Computed values

formula & space group & theory & B0 [GPa] \\
\hline
TaPt2Ag & I4/mmm & HSE06 & 244 \\